Calculated properties

At the hybrid DFT (HSE06) level, magnesium substituting for gallium adjacent to magnesium substituting for gallium in β-Ga2O3 (charge 0, spin 1, on the Ga site with 4 O at a mean 1.84 Å and the Ga site with 6 O at a mean 2.00 Å, about C1 symmetry, nucleus: Ga with 4 O at 1.82 to 1.88 Å, 1.88 Å from the atom with the most spin) (remark: the isotropic part lacks core polarization) shows a smallest-magnitude principal value of the ⁶⁹Ga hyperfine tensor of -37.3 MHz, a gallium-69 hyperfine parameter along the principal axis of second-strongest coupling of -38.3 MHz and a principal value of A(⁶⁹Ga) with the greatest magnitude of -39.5 MHz.